The (0001) facet of SnO₂ (tin oxide) in No. 154 (t_film = 8.3 Å) was studied in MS2, where its ionization potential equals 7.6 eV. When SnO2 (P42/mnm) is measured, the ionisation energy is 8.6 eV. The (1 0 0) facet of InAl₂As₃ (indium aluminum arsenide) in No. 119 (t_film = 6.2 Å) was studied in SCAN, where its ionization potential equals 5.3 eV. The (11-20) surface of B2NP in P3m1 (5.8 Å film) was studied in DFT-PBE, where its ionization potential equals 5.3 eV. Within PBE+D3(BJ), a 2D sheet of InSbTe₃ in No. 160 (1L nanosheet) (remark: doubtful) is found to have an ionization potential of 5.2 eV. Within DFT-PBE, the rock salt NSc (0 0 1) surface in No. 225 (t_film = 6.8 Å) is found to have an ionization potential of 3.5 eV. Within rev-vdW-DF2, a 2D sheet of Tl₄O₃ (thallium oxide) in No. 11 (1L nanosheet) is found to have an ionization potential of 4.8 eV. the AlAsGa₃P₃ (11-20) surface in No. 160 (t_film = 9.7 Å) was studied in vdW-DF-C09, where its ionization potential equals 5.2 eV. Within DFT-r2SCAN, the gamma-CuI (1 1 0) surface in No. 216 (t_film = 10.6 Å) is found to have an ionization potential of 4.8 eV. As measured, CuI (F-43m) has an ionisation energy of 6 eV (photoemission threshold).